Within HSEsol+SOC, the (101) tetragonal PtIn2 surface (I4/mcm) (10.6 Å film) is found to have a work function of 4.42 eV.
the (110) monoclinic NbP2 surface (C2/m) (9.0 Å film) was studied in PET-OMAD-S (machine-learned potential), where its surface energy per unit area equals 1.64 J/m^2.
Within rVV10, a Nb substitutional on Ta (Nb_Ta) (next to 6 Se) in monoclinic Ta2W2Se7Te (Pm) (12.5% Nb) is found to have a DOS near E_F (about ±0.4 eV) of 0.506 states/eV per atom.
A neutral Fr interstitial in Fr2Ni3S4 (Fmmm) (36-atom cell, from the pure elements) was studied in DFT (r2SCAN), where its defect formation energy equals 1.66 eV.
the (110) monoclinic Cs2TaF2Br4 surface (C2/m) (6.1 Å film) was studied in WC, where its work function equals 3.39 eV.
the (010) monoclinic Sc5MoN6 surface (C2/m) (4.7 Å film) was studied in DFT (r2SCAN), where its average distance from each atom to its closest neighbor equals 2.131 Å, its film thickness (nucleus to nucleus) equals 2.946 Å and its shortest nearest-neighbor distance equals 2.093 Å.
Within DFT (r2SCAN), a Zr substitutional on Ti (Zr_Ti) (site 2 of 2) in tetragonal Ti8GaC4 (I4/m) (6.25% Zr) is found to have a lattice parameter a of 10.61 Å, a unit-cell edge length c of 3.125 Å, a mean dopant-site bond length (CN = 3) of 2.260 Å and a change in average atomic volume of 1.581 %.
the (110) tetragonal Ga2PBi surface (I-42d) (8.3 Å film) was studied in SCAN, where its electron affinity equals 3.89 eV.
A Sn substitutional on Si (Sn_Si) in cubic V6RhSi (Pm-3) (1 in 4) was studied in optB86b-vdW (remark: doubtful: it includes the strain energy of another functional's geometry), where its substitution energy equals 1.61 eV.
Within PET-OMat-S+D3(BJ) (machine-learned potential), a neutral Se monovacancy (V_Se) (site 1 of 8) in trigonal Hf2ZrTiSe8 (P3m1) (36-atom cell, from the pure elements) is found to have a defect formation energy of 3.35 eV.
the (100) orthorhombic In2Al3P3As2 surface (Imm2) (8.1 Å film) was studied in hybrid DFT (HSE06), where its calculated minimum direct band gap equals 2.302 eV.
Within N12, a neutral Sb monovacancy (V_Sb) (site 4 of 4) in monoclinic Sb4Te2Se (C2/m) (42-atom cell, from the pure elements) (remark: doubtful: it includes the strain energy of another functional's geometry) is found to have a defect formation energy of 1.47 eV.
Within SCAN+rVV10, a (0001) film of TaNb2Co9 (about 12 Å thick (on the ordered crystal's own axes), with Pt for the outermost Co) is found to have a net magnetic moment μ of 0.29 μB per atom.
Within DFT (PBEsol), FeB-type HfSi (Pnma) is found to have a DOS near E_F (about ±0.4 eV) of 0.276 states/eV per atom.
the (100) monoclinic Y2RhSn surface (P21/m) (5.8 Å film) was studied in TASK, where its work function equals 3.46 eV.
Within DFT (PBEsol), monoclinic V2SnPtS7Te (Cm) is found to have a net magnetic moment μ of 0.06 μB per atom.